DFT results

| crystal | space group | case | theory | remark | isotropic hyperfine parameter a for ²⁷Al [MHz] | ²⁷Al dipolar hyperfine coupling b (A∥ = a_iso + 2b) [MHz] |
|---|---|---|---|---|---|---|
| aluminum nitride | - | magnesium dopant on an aluminum site, charge 0, spin 1/2, about C3v symmetry, nucleus: Al with 4 N at 1.84 to 1.91 Å, 3.78 Å from the atom with the most spin, mean of 6 alike | PBEsol on HSE06 geometries | the isotropic part lacks core polarization | -2.36 | 0.17 |
| α-Al2O3 | R-3c | Mg on Al's site next to interstitial H, charge +1, spin 1/2, about C1 symmetry, nucleus: Al with 6 O at 1.83 to 1.99 Å, 1.88 Å from the atom with the most spin | PBEsol on HSE06 geometries | this charge is never the stable one; the isotropic part lacks core polarization | -18.6 | 0.62 |